Calculated properties

Within PBEsol, In5SbAs4 (I4/mmm) (at 0.5 GPa) is found to have a mean density of states in a window of roughly ±0.2 eV centred on EF of 0.546 states/eV per atom.
Sc3CoPt2 (#123) (ε_biax = -1.5% in the (001) plane) was studied in OFR2, where its mean density of states in a window of roughly ±0.2 eV centred on EF equals 0.547 states/eV per atom.
Within vdW-DF2, Co2S (Cmcm) is found to have a mean density of states in a window of roughly ±0.2 eV centred on EF of 1.203 states/eV per atom.
Zr3NiO (#63) (ε_biax = -2% in the (001) plane) was studied in PBEsol, where its mean density of states in a window of roughly ±0.2 eV centred on EF equals 0.634 states/eV per atom, its strain energy per atom equals 13.15 meV per atom and its average in-plane stress (tensile positive) equals -6.792 GPa.